First-principles data

- PbHfBa₂O₆ (P4/mmm), under biaxial strain of +3% in the (001) plane: PBE total energy per atom referenced to zero strain 22.41 meV/atom, ⟨σ∥⟩ (tension positive) 7.235 GPa
- NaLaTi₂O₆ (sodium lanthanum titanate) (P4/mmm), +1.8% shear deformation between [100] and [001]: SevenNet-l3i5 (machine-learned potential) total energy per atom referenced to zero strain 0.928 meV/atom, shear component of the stress tensor 1.380 GPa
- Sn₈AuSb (C222), under biaxial strain of +1.5% in the (001) plane, other dimensions fixed: PET-OMAD-S (machine-learned potential) total energy per atom referenced to zero strain 4.144 meV/atom, ⟨σ∥⟩ (tension positive) 1.617 GPa
- Nb₂TaAsP₂ (Cm), +1% axial strain in the [100] direction: PBE total energy per atom referenced to zero strain 0.963 meV/atom, σ_uniaxial (tensile > 0) 1.970 GPa